crystal & space group & case & theory & remark & result \\
\hline
bare Al(111) & - & surface Al atom (bonded to 6 Al, and to Cl of the adsorbate; 0.3 Å above the adsorbate-free surface's top heavy atom; one of 4 alike) beside intact adsorbed MoCl5, coverage 0.91 per nm² & r²SCAN on r²SCAN+rVV10 geometries & may be in another magnetic state & initial-state Bader charge of Al (no core hole) 0.61 e; Bader atomic charge q(Al) in the core-hole final state, hole charge counted -0.60 e \\
isolated Fe adatom on Rh(111) at an A step (square microfacet) & - & - & RPBE & the same calculation in r2SCAN+rVV10 missed its lab check on barriers & terrace hopping barrier, upper terrace 0.184 eV; Ea for hopping along the step foot 0.545 eV; activation energy for hopping down over the step edge, starting at the upper edge 0.495 eV; Schwoebel barrier for hopping over the step edge (descent saddle less terrace saddle) 0.465 eV; energy barrier for an adatom at the upper step edge to descend by exchange with a step-edge atom 0.413 eV; additional step-edge barrier for exchange descent, taken as descent saddle energy minus terrace saddle energy 0.383 eV \\
pristine Ir(111) & - & band of the C-H stretch of CH bonded to two C and Ir (the higher in wavenumber of 2 such; 4 modes per cell) at the reacting site before the step C5H5* + H* → CpH (earlier: CpH dissociates at a bond to H), computational cell 1.0 nm² in area & r²SCAN+rVV10 & not checked against measurements & out-of-plane IR intensity per cell 0.9 km/mol \\
a-Ga-Zn-O (cation ratio Ga:Zn = 5:1) & - & Zn atom (bonded to 5 O at 1.96 to 2.48 Å), undefected host, quenched structure no. 6 & r²SCAN with semicore states & such values missed their lab check; a learned potential made the glass & ⁶⁷Zn quadrupole coupling constant (C_Q) 19.9 MHz \\
non-crystalline In–Ga–Zn oxide with [In]:[Ga]:[Zn] = 2:1:1 & - & O atom (of those within 4 Å) whose 1s level changes most at an O vacancy (charge 0) & LAK with a full core hole on r²SCAN geometries & such values missed their lab check; a learned potential made the glass; some sites may ionize in a larger cell; some sites include a lasting rearrangement of the glass & mean O K-edge center-of-mass shift with respect to the defect-free structure at the same site, 3 sites bonded to 4 In -0.03 eV; mean change in the first moment of the O K-edge absorption spectrum of each atom on introducing the defect, over the 3 O atoms bonded to 1 In, 1 Ga and 2 Zn 0.01 eV \\
Ge-H bond breaking of GeH2(SiH3)-H, modeling SiGe, through acid hydrolysis with H3O⁺ in aqueous medium & - & direct mechanism with no adduct intermediate, 3 additional explicit waters, etchant concentration 1 mol/L & ωB97M-V/SMD//B3LYP-D4 & this method missed its lab check & electronic energy of the pre-reaction complex with respect to the separated reactants -19.9 kJ/mol; relative electronic energy of the TS (Ge-O formation, Ge-H cleavage, 2 H transfers) vs. separated reactants 95.2 kJ/mol; product complex (PC) electronic energy relative to infinitely separated reactants -2.5 kJ/mol \\
product complex of the gas-phase silylation Co(tmeda)Cl2 + SiH2Cl2 → Co(SiHCl2)(tmeda)Cl + HCl & - & quartet; tmeda: tetramethylethylenediamine & ωB97M-V//ωB97X-D3(BJ) & not checked against measurements & H(298 K) − ΣH(free reactants, 298 K) 81.1 kJ/mol \\
polar orthorhombic (Pca21) ZrO2 with Y on 6.25% of the cation sites and V on 6.25% of the cation sites & - & 0 GPa, one Zr28Y2V2O64 quasirandom supercell, spatially uniform +P to −P switching, cross-plane oxygen motion through Pbcm & r²SCAN+rVV10 & - & mean displacement of the anion sublattice relative to the cation sublattice 0.841 Å; path-averaged Z* per anion -2.03 e \\
W2C & P-31m & N migration by the interstitial mechanism, at rest N takes a site of C and pushes that atom out, at the highest saddle for diffusion in three dimensions, N next to 6 W and 1 C, host C displaced off the lattice sites & r²SCAN & - & minimum N-W distance 2.09 Å; minimum N-C distance 2.67 Å; shortest distance from N to the ideal lattice position of a remaining W atom 2.00 Å; distance from N to the nearest C vacancy 2.2 Å \\
missing O atom with N added, near the boundary of amorphous SiO2 on amorphous InGaZnO4 (model 2) & - & a-InGaZnO4 side of interface 2, d = 1.3 Å & HSE06 & one site in one model & N–O bond length, the shortest bond of the N atom, in charge state +4 1.310 Å; q_IAO(N), charge state +4 0.14 e \\
amorphous In-Ga-Zn oxide (In:Ga:Zn = 3:1:1) & - & O atom (bonded to 3 In and 1 Zn; 2.78 Å from the defect) at interstitial H (charge -1; as H on metal; nearest metals Zn at 1.9 Å, In at 1.9 Å, In at 2.1 Å, In at 3.1 Å and In at 3.2 Å) & r²SCAN & not checked against measurements; a learned potential made the glass; usually not the lowest form at this charge; includes a lasting rearrangement of the glass; without the cell's charged background, about 0.2 eV higher per unit of positive charge; with the core hole its sign may differ & O 1s BE shift (initial state only) vs. mean O BE of the defect-free film 0.20 eV; initial-state contribution to the O 1s binding energy shift, referenced to the same atom with no defect present 0.09 eV \\
free-standing (-111) slab of monoclinic (P21/c) ZrO2 with 6 cation layers & - & no surface passivation, Ga incorporated on Zr sites of the uppermost cation layer, 2 per 44 Å² cell along with 1 oxygen vacancy & r²SCAN+rVV10 & not checked against measurements & mean effective co-ordination number of gallium 4.3; average nearest-neighbor bond length of Ga 1.932 Å; average Bader charge on the gallium atoms 1.92 e; min. Ga–Ga pair distance 3.21 Å; shortest Ga–V_O distance 2.27 Å; average bond vector change in regions remote from the dopants 0.05 Å \\
CH3CHO adsorbed on the Pt(111) surface & - & - & detailed balance with unit sticking on r²SCAN+rVV10//rev-vdW-DF2 & the same calculation in rev-vdW-DF2 missed its lab check on binding energies & log10(k_des/s⁻¹) at 200 °C 8.9; log10(k_des/s⁻¹) at 300 °C 10.4; log10(k_des/s⁻¹) at 400 °C 11.5 \\
Ge(111):H (1 H per top Ge) & - & etch step (*Ge)GeH2(OH) + HF(g) + H2O(g) → *GeH + GeH2F(OH)(g) + H2O(g) (HF breaking the last Ge-Ge back bond, with H2O as the proton's relay), simulation box with 1.25 nm² in-plane area & HSE06-D3(BJ)//r²SCAN+rVV10 with a ωB97M-V cluster correction & r2SCAN+rVV10 missed its lab check on barriers & activation energy Ea with respect to the adsorbed reactant state 1.69 eV; ΔE‡ measured from the separated reactants 0.76 eV; transition-state energy relative to the adsorbed products 1.37 eV; overall activation energy (maximum energy rise from any state to any later state, desorption included) 1.69 eV \\
hexagonal La2O3 & P-3m1 & lithium dopant on a lanthanum site & r²SCAN & - & Q_Bader(Li), q = 0 0.91 e; Q_Bader(Li), q = -2 0.91 e \\
bare Cu2O (111) substrate & - & C atom (in C5HF6O2; bonded to H and 2 C) of reacted hexafluoroacetylacetone (enol) (split into C5HF6O2 (on Cu) and H (on O)), 0.81 nm⁻² coverage & r²SCAN on r²SCAN+rVV10 geometries & another termination may be more stable; the surface is metastable, as it has a lower form; includes a rearrangement of the slab; other products may be lower; less sure, as electrons probably drifted into a level that the hole pulls down & Bader atomic charge q(C) in the core-hole final state, hole charge counted -1.23 e; increase in the adsorbate's Bader electron population with the core hole (an overestimate of the charge transfer) 0.46 \\
bare Ru(0001) & - & surface Ru atom (bonded to 9 Ru, and to O of the adsorbate; 0.1 Å above the adsorbate-free surface's top heavy atom; one of 3 alike) beside intact adsorbed Hf(OEt)4, coverage 0.63 per nm² & r²SCAN on r²SCAN+rVV10 geometries & - & initial-state Bader charge of Ru (no core hole) 0.16 e; Bader atomic charge q(Ru) in the core-hole final state, hole charge counted -0.13 e; initial-state Ru 3d5/2 CLS range over like atoms (max − min) 0.07 eV \\
wurtzite ZnO, clean (10-10) surface & - & ordered monolayer of the carboxylic acid C11H5F17O2 (R-COOH → RCOO* + H*, R = 1H,1H,2H,2H-perfluorodecyl, H* on a surface anion), 2.39 molecules/nm², 2 per cell & BEEF-vdW on rev-vdW-DF2 geometries & not checked against measurements & grafting energy per molecule from the vapour onto the ungrafted surface (favourable when negative) -2.94 eV \\
α-quartz SiO2(0001) with 9.7 geminal silanols per nm² & - & C atom (in a molecule with no bond to the surface; bonded to 2 O and C) of intact adsorbed acetic acid, coverage 0.70 per nm² & r²SCAN+rVV10 & - & min. C-O bond distance 1.23 Å; maximum C–O bond length 1.31 Å; d(C–C) 1.49 Å; vertical distance above the highest heavy atom of the adsorbate-free surface 2.1 Å \\
tetragonal P4mm PbTiO3 (001) grown on a SrO-terminated SrRuO3(001) bottom electrode and capped with an Ag(001) top electrode, in short circuit & - & 17 cation planes thick, ending in TiO2, cubic perovskite SrRuO3 and fcc Ag strained to fit the film, abrupt single-domain model & r²SCAN+rVV10 & not checked against measurements & lower principal strain of the bottom electrode to fit the film (positive if tensile) -1.0 %; higher principal strain of the bottom electrode to fit the film (positive if tensile) -1.0 %; lower principal strain of the top electrode to fit the film (positive if tensile) -5.0 %; higher principal strain of the top electrode to fit the film (positive if tensile) -5.0 % \\
Ta2N & P-31m & bound C–vacancy pair, with the vacancy on the Ta site, & PBEsol on rescaled r²SCAN geometries & not checked against measurements; the lowest interstitial has a host atom off its site, which may take a high barrier to reach; in the undisturbed crystal it would dissolve less, bind to vacancies more strongly and perhaps move faster & log₁₀(N_vac/N_host) for a trapped C fraction of 0.5 at T = 100 °C -1.9; log₁₀(N_vac/N_host) for a trapped C fraction of 0.5 at T = 400 °C -1.1; log₁₀(N_vac/N_host) for a trapped C fraction of 0.5 at T = 800 °C -0.7 \\
bare rutile GeO2(110) & - & etch step CH3F(g) → CH3 (on 1 O) + F (on 1 Ge) (CH3F breaking its C-F bond), 1.07 nm² cell & r²SCAN+rVV10 & sensitive to the slab's thickness & calculated gap between the highest occupied and lowest unoccupied levels of the thin slab before reaction, including surface states 2.26 eV; calculated electronic band gap of the thin slab in the transition structure, with surface states included 2.00 eV; calculated thin-slab energy gap with the products still on the surface, taking surface states into account 2.31 eV \\
Li_W in a-W50Si20N30 & - & mean across local environments, one per site & PBEsol on r²SCAN geometries & not checked against measurements; a learned potential made the glass; only 2 sites gave a value; sites were chosen for an easy hop of the host's atom & Eb(solute–V_W), neighbouring pair, positive for attraction 0.19 eV \\
diffusion of the pair of substitutional Mg and a vacancy on Si sites along the (114)[1-10] symmetric tilt grain boundary in C11b WSi2 & - & - & r²SCAN & not checked against measurements & migration energy along [1-10] 2.58 eV; migration energy along [22-1] 4.51 eV; lowest-direction migration energy relative to bulk 1.73 eV \\